Computed values

According to SevenNet-0 (machine-learned potential), monoclinic AlScN2 [Cm] (remark: doubtful: it relaxed to a cell whose proportions differ from the given one's by over 8%) has a ΔEf of -1.52 eV/atom.
According to r²SCAN+SOC, rhombohedral Sn5Ge4Pb [R3m] (remark: doubtful: it includes the strain energy of another functional's geometry) has a ΔEf of 0.11 eV/atom.
According to PBE, Ag2In [P63/mmc] (remark: doubtful: it includes the strain energy of another functional's geometry) has a ΔEf of 0.02 eV/atom.
At the PBE level, rhombohedral Zn2SSe [R-3m] shows a ΔEf of -0.43 eV/atom.
At the PET-MAD-S 1.6 (machine-learned potential) level, orthorhombic AlSc3N4 [Pmmm] shows a ΔEf of -1.96 eV/atom.
At the MACE-MPA-0 (machine-learned potential) level, Ba3Hf2TiO9 [P-3m1] shows a ΔEf of -3.42 eV/atom.
At the PBE+U level, CsMn3P5O19 [Cm] shows a ΔEf of -2.39 eV/atom.
At the PBE+D3 level, trigonal Zn2CdMgO4 [P3m1] (remark: doubtful: it includes the strain energy of another functional's geometry) shows a ΔEf of -1.62 eV/atom.